{"formula": "h-BN", "case": "boron–nitrogen divacancy, at the measured lattice, charge -1, spin 1/2, about C2v symmetry, nucleus: B with 3 N at 1.40 to 1.50 Å, 1.4 Å from the atom with the most spin, mean of 2 alike", "xc": "hybrid DFT (HSE06)", "remark": "in a test radical the isotropic part was over 25% off the all-electron value", "isotropic component of the boron-11 hyperfine interaction [MHz]": 13.1, "¹¹B anisotropic hyperfine constant b (A∥ = a + 2b) [MHz]": 5.26}